tantalum-doped WS2 with a dopant concentration of 10^19.5 cm⁻³, grown at 900 °C and anion share 0.75 was studied in VASP (PBEsol with hybrid band edges) (remark: an upper limit), where its log10 of the compensating charge density in cm⁻³ equals 12.

Within our DFT code (r2SCAN), GaAs grown at 600 °C and anion share 0.5 with Be and N doping concentrations of 10^15.5 and 10^17.5 cm⁻³ (remark: an upper limit) is found to have a log10 of the compensating charge density in cm⁻³ of 12.

Si, doped with 10^18.9 cm⁻³ Ga, grown at 1000 °C was studied in HSE (25% exact exchange in Si, 33% in Ge) defect energies in mass action (remark: an upper limit), where its log10 of the compensating charge density in cm⁻³ equals 12.

niobium-doped WSe2 with a dopant concentration of 10^20.7 cm⁻³, grown at 1100 °C and anion share 0.6 was studied in VASP (PBEsol with hybrid band edges) (remark: an upper limit), where its log10 of the compensating charge density in cm⁻³ equals 12.

Within VASP (PBEsol), 10^20 cm⁻³ Ga-doped Si–35 at.% Ge grown at a temperature of 500 °C (remark: an upper limit) is found to have a log10 of the compensating charge density in cm⁻³ of 12.

Within VASP (PBEsol), CuAlO2, doped with 10^17.6 cm⁻³ Mg, grown at 1100 °C with anion share 1 and copper share 0 and 10^−0.5 bar of hydrogen, annealed at 550 °C (remark: hydrogen from H2 or its compound with the anion, whichever gives it the lower chemical potential) is found to have a log10 of the compensating charge density in cm⁻³ of 16.72.

as-grown Ge:Ga (Ga concentration 10^19.25 cm⁻³, growth at 900 °C) was studied in VASP (PBEsol) (remark: an upper limit), where its log10 of the compensating charge density in cm⁻³ equals 12.

niobium-doped MoTe2 with a dopant concentration of 10^18.5 cm⁻³, grown at 650 °C and anion share 0.3 was studied in VASP (PBEsol with hybrid band edges) (remark: an upper limit), where its log10 of the compensating charge density in cm⁻³ equals 12.

Within HSE (25% exact exchange in Si, 33% in Ge) defect energies with mass action, Si with 20% Ge, doped with 10^19.4 cm⁻³ Ga, grown at 650 °C (remark: an upper limit) is found to have a log10 of the compensating charge density in cm⁻³ of 12.

10^19.9 cm⁻³ Ga-doped Ge–5 at.% Si grown at a temperature of 850 °C was studied in HSE (25% exact exchange in Si, 33% in Ge) defect energies with mass action (remark: an upper limit), where its log10 of the compensating charge density in cm⁻³ equals 12.

Within HSE (33% exact exchange) defect energies in mass action, zinc-doped GaAs with a dopant concentration of 10^18.06 cm⁻³, grown at 800 °C and anion share 0.15 (remark: an upper limit) is found to have a log10 of the compensating charge density in cm⁻³ of 12.

Within our DFT code (r2SCAN), GaSb grown at 700 °C and anion share 0.9 with Zn and Te doping concentrations of 10^20.62 and 10^20 cm⁻³ is found to have a log10 of the compensating charge density in cm⁻³ of 19.03, a log10 of the solubility limit in cm⁻³ of 20.88 and a chemical-potential supersaturation of -0.0435 eV.

Within our DFT code (r2SCAN), SnS, doped with 10^19.1 cm⁻³ Li, grown at 400 °C with anion share 1 (remark: an upper limit) is found to have a log10 of the compensating charge density in cm⁻³ of 12.

niobium-doped MoSe2 with a dopant concentration of 10^19.78 cm⁻³, grown at 1100 °C and anion share 0.7 was studied in HSE06 defect energies with mass action (remark: an upper limit), where its log10 of the compensating charge density in cm⁻³ equals 12.

Within VASP (PBEsol with hybrid band edges), SnSe, doped with 10^16 cm⁻³ K, grown at 320 °C with anion share 1 (remark: an upper limit) is found to have a log10 of the compensating charge density in cm⁻³ of 12.

Within HSE06 defect energies in mass action, MoS2, doped with 10^19.5 cm⁻³ Nb, grown at 1100 °C with anion share 0.85 (remark: an upper limit) is found to have a log10 of the compensating charge density in cm⁻³ of 12.

Within our DFT code (r2SCAN), sodium-doped SnO with a dopant concentration of 10^17.4 cm⁻³, grown at 610 °C and anion share 1 (remark: an upper limit) is found to have a log10 of the compensating charge density in cm⁻³ of 12.

Within HSE06 defect energies in mass action, the 4H polytype of SiC containing 10^17.9 Al dopant atoms/cm³ after 1400 °C growth in a 10^−2.5 bar hydrogen ambient with anion share 1 followed by annealing at 1400 °C (remark: hydrogen from H2 or its compound with the anion, whichever gives it the lower chemical potential; an upper limit) is found to have a log10 of the compensating charge density in cm⁻³ of 12.

a crystal of GaP with zinc doping of 10^17.2 per cm³, thermally annealed at 500 °C following 900 °C growth at anion share 0.3 under hydrogen at 10^−2 bar was studied in our DFT code (r2SCAN) (remark: an upper limit), where its log10 of the compensating charge density in cm⁻³ equals 12.

Ge with 10% Si, doped with 10^20.1 cm⁻³ Ga, grown at 800 °C was studied in HSE with exchange set by host (25% Si, 33% Ge) (remark: an upper limit), where its log10 of the compensating charge density in cm⁻³ equals 12.

a doped diamond (C) sample (dopant B, dopant density 10^20.4/cm³, growth temp. 1500 °C) was studied in VASP (PBEsol) (remark: an upper limit), where its log10 of the compensating charge density in cm⁻³ equals 12.

lithium-doped Cu2O with a dopant concentration of 10^19 cm⁻³, grown at 1100 °C and anion share 0.4 was studied in HSE06 defect energies in mass-action equilibrium, where its log10 of the compensating charge density in cm⁻³ equals 15.43.

CuGaS2:Zn (40% CuAlS2, [Zn] = 10^16 cm⁻³, growth temperature 950 °C, anion share 1, Cu share 1) was studied in HSE (33% exact exchange) defect energies with mass action, where its log10 of the compensating charge density in cm⁻³ equals 17.33 and its chemical-potential supersaturation equals -1.12 eV.

Within our DFT code (r2SCAN), silicon containing 10^20.31 boron atoms per cm³, grown in a 10^0 bar hydrogen atmosphere at 750 °C and then heat-treated at 500 °C (remark: an upper limit) is found to have a log10 of the compensating charge density in cm⁻³ of 12.